DFT results

The reaction Hf-O + CH3OH → Hf-OCH3 + H-O of one molecule with one Hf-O bond in HfO$_{2}$ glass (for one representative 2.2 Å Hf–O bond, attacked Hf coordinated by 8 O, leaving O by 3 Hf, at 103° and 144° to the breaking bond) was studied in PBE0-D3(BJ) on r2SCAN+rVV10 geometries (remark: a learned potential made the glass; the attacked bond doesn't fully break), where its computed E$_{g}$(Γ) at the transition state equals 6.15 eV and its computed zone-centre energy gap of the cell at the product geometry equals 6.02 eV.
Within PBE0-D3(BJ) on r2SCAN+rVV10 geometries, the reaction Si-H + HBr → Si-Br + H2 of one molecule with one Si-H bond in hydrogenated amorphous silicon carbonitride (SiCN:H) with 39% H (modelled as Si36N22C28H54) (at one 1.47 Å bond picked as typical, with the attacked Si bonded to 1 H and 3 N, and the leaving H to 1 Si) (remark: the glass is a bond-switching model) is found to have a computed band gap E$_{g}$ at Γ of the pristine host (no molecule present) of 5.49 eV, a computed supercell band gap at Γ with the unreacted molecule nearby of 5.54 eV, a computed E$_{g}$(Γ) at the transition state of 4.75 eV and a computed zone-centre energy gap of the cell at the product geometry of 5.52 eV.